Simulation summary

Crystal & Space group & System & Method & Result \\
\hline
Au5 Cu7 & C2/m, monoclinic & - & HSE06 & density of states within about 0.4 eV of the Fermi level 0.210 states/eV per atom \\
Co4 Fe3 Pt1 & I4/mmm, tetragonal & neutral Fe-on-Co antisite defect, 32 atoms/cell & r2SCAN & density of states within about 0.4 eV of the Fermi level 0.570 states/eV per atom; spin polarisation near the Fermi level -57.43 %; net spin moment of the cell 66.45 μB; largest spin moment on one atom 3.167 μB \\